r2SCAN+rVV10 run on ZrTe in No. 129 finished: small-sphere absorption in water over the 400–700 nm range = 15 μm²/μm³, small-sphere absorption in water over the 700–1350 nm range = 8.0 μm²/μm³
DFT (r2SCAN) run on Pt₃AuBe₂ in No. 123 finished: small-sphere absorption in water over the 400–700 nm range = 18 μm²/μm³, small-sphere absorption in water over the 700–1350 nm range = 4.6 μm²/μm³
DFT (r2SCAN) run on Sc2InB2 in Cmmm finished: small-sphere absorption in water over the 400–700 nm range = 15 μm²/μm³, small-sphere absorption in water over the 700–1350 nm range = 7.7 μm²/μm³
DFT (r2SCAN) run on BaIrIn₃ in No. 107 finished: small-sphere absorption in water over the 400–700 nm range = 25 μm²/μm³, small-sphere absorption in water over the 700–1350 nm range = 5.4 μm²/μm³
DFT (r2SCAN) run on Mg₈RuCu₂ in No. 71 finished: small-sphere absorption in water over the 400–700 nm range = 15 μm²/μm³, small-sphere absorption in water over the 700–1350 nm range = 4.3 μm²/μm³
DFT (r2SCAN) run on V₂Cr₃ in No. 139 finished: small-sphere absorption in water over the 400–700 nm range = 6.8 μm²/μm³, small-sphere absorption in water over the 700–1350 nm range = 5.8 μm²/μm³
DFT (r2SCAN) run on Sc2Zr2BiSb in I4mm finished: small-sphere absorption in water over the 400–700 nm range = 15 μm²/μm³, small-sphere absorption in water over the 700–1350 nm range = 7.1 μm²/μm³
DFT (r2SCAN) run on ZrPdPtAu in No. 119 finished: small-sphere absorption in water over the 400–700 nm range = 9.5 μm²/μm³, small-sphere absorption in water over the 700–1350 nm range = 3.2 μm²/μm³
DFT (r2SCAN) run on Ca₂LaAu₃ in No. 65 finished: small-sphere absorption in water over the 400–700 nm range = 39 μm²/μm³, small-sphere absorption in water over the 700–1350 nm range = 5.5 μm²/μm³
DFT (r2SCAN) run on Ti₂W₃Si₄ in No. 14 finished: small-sphere absorption in water over the 400–700 nm range = 17 μm²/μm³, small-sphere absorption in water over the 700–1350 nm range = 5.3 μm²/μm³
DFT (r2SCAN) run on CaAgIn3 in I4mm finished: small-sphere absorption in water over the 400–700 nm range = 12 μm²/μm³, small-sphere absorption in water over the 700–1350 nm range = 4.3 μm²/μm³
DFT (r2SCAN) run on MnPt₂Zn in No. 123 finished: small-sphere absorption in water over the 400–700 nm range = 16 μm²/μm³, small-sphere absorption in water over the 700–1350 nm range = 5.0 μm²/μm³